{"formula": "RhIn2", "sg": "Fddd", "case": "(011) surface", "xc": "PET-MAD, on a structure that it relaxed and DFT didn't", "E_ads(O) (MLIP relaxation and energy) [eV]": 0.75, "energy of adsorption of CO from a machine-learning force field (MLFF) at the MLFF-relaxed geometry [eV]": -1.88, "ΔE_ads(O) − ΔE_ads(CO) (MLIP energies, MLIP-relaxed geometry) [eV]": 2.63}